{"formula": "Ag2ZnSnTe4", "sg": "I-4", "xc": "r²SCAN+rVV10", "hole effective mass in the ab plane [m_e]": 0.48, "effective hole mass along the crystallographic c axis [m_e]": 0.34}
{"formula": "Fe₃Ir₈", "sg": "C2/m, #12", "xc": "DFT (r2SCAN)", "Fe spin moment magnitude (with SOC) [μ_B]": 3.13, "total spin mag. moment incl. SO coupling [μB per formula unit]": 3.20}
{"formula": "La2Mg4CoPd", "sg": "Amm2", "xc": "DFT (r2SCAN)", "(ρλ)_max (worst transport axis) [×10⁻¹⁶ Ω m²]": 48.1, "degree of spin polarization of the current [%]": 29}
{"formula": "Y₂CoIrAl", "sg": "Imm2, #44", "xc": "DFT (r2SCAN)", "EFG tensor eigenvalue V_zz for Al [×10²¹ V/m²]": 3.27, "quadrupole asymmetry parameter for aluminum": 0.77, "magnitude of e²qQ/h at the Al site [MHz]": 11.6, "highest-frequency Al NQR line [MHz]": 3.18}
{"formula": "Hg2SiF5", "sg": "Cm", "xc": "r²SCAN+rVV10", "interband ε_2 at 3 eV": 0.04, "interband ε_2 at 5 eV": 0.49}
{"formula": "KNa₃Au₂P₂", "sg": "Pm, #6", "xc": "hybrid DFT (HSE06)", "computed smallest valence-to-conduction band separation at the same k-point [eV]": 1.16, "bandgap calculated with spin–orbit coupling (SOC) [eV]": 0.87, "computed direct band gap with SOC [eV]": 1.09}
{"formula": "LaMnAs₂", "sg": "I4/mmm, #139", "xc": "DFT (r2SCAN)", "per-atom electron population of the occupied La(5d) states": 2.1, "per-atom electron population of the occupied La(4f) states": 0.2, "DOS-weighted average of E − E_F over occupied La 4f states [eV]": -2.25, "per-atom electron population of the occupied Mn(3d) states": 5.6, "DOS-weighted average of E − E_F over occupied Mn 3d states [eV]": -3.83, "per-atom electron population of the occupied As(4s) states": 1.6}
{"formula": "NbSbF₁₀", "sg": "P1̄, #2", "xc": "r²SCAN+rVV10", "average Bader volume of Nb [Å3]": 8.9, "average Bader volume of Sb [Å3]": 8.3, "average Bader volume of F [Å3]": 14.8}